Simulation summary

crystal; symmetry; case; theory; result
BaPt2Zn4; -; film with its surfaces parallel to the (100) planes, around 8 Å in thickness, indices relative to the ordered structure's axes, outermost Zn exchanged for Ga; HSE; N(E) within ~0.2 eV of EF 0.298 states/eV per atom
Mo2Ru5; R-3m; -; r²SCAN; N(E) within ~0.4 eV of EF 1.090 states/eV per atom
ordered Ge0.5Si3.5C; R3m; neutral carbon vacancy (VC) (next to 3 Ge and 1 Si), calculated in a cell of 30 atoms; r²SCAN; N(E) within ~0.4 eV of EF 0.141 states/eV per atom
FeCo4Ni7(001) surface; P-1; 6.0 Å slab; GGA-PBEsol; "N(E) within ~0.2 eV of EF 1.082 states/eV per atom; spin polarization around the Fermi energy -77.97 %; maximum site-projected spin moment 2.746 Bohr magnetons"
Ni6In2C; P4/mmm; neutral nickel vacancy (VNi) (13-fold site), calculated in a cell of 36 atoms; r²SCAN; "mean outward displacement of first-shell atoms from the defect site 0.086 angstrom; maximum change in position of a host atom 0.120 angstrom"
hexagonal perovskite BaNiO3; -; beryllium substituting for nickel (BeNi), 1 out of 6; CAM-B3LYP; "calculated energy separation between the highest filled and lowest empty states 5.028 eV; net spin magnetisation per cell 2 Bohr magnetons; maximum site-projected spin moment 0.707 Bohr magnetons"
scheelite-type CaMoO4; -; lutetium substituting for molybdenum (LuMo), 25% Lu substitution; r²SCAN; "net spin magnetisation per cell 3 Bohr magnetons; maximum site-projected spin moment 0.704 Bohr magnetons"
Y3Pt2Au3; P31m; gadolinium substituting for yttrium (GdY), 1 out of 9; AM05+U; "N(E) within ~0.4 eV of EF 0.561 states/eV per atom; spin polarization around the Fermi energy 1.81 %; net spin magnetisation per cell 7.242 Bohr magnetons; maximum site-projected spin moment 6.922 Bohr magnetons"